First-principles data

Compound  Space group  Method  Result
tetragonal Li3TaO4 (lithium orthotantalate)  P-421m, tetragonal  GGA-PBEsol  energy difference ΔE with respect to the Pmn21 ordered configuration 37.85 meV atom⁻¹
tetragonal LiNi5P  P4/mmm, tetragonal  r2SCAN-L  net spin moment 0.1 μB per atom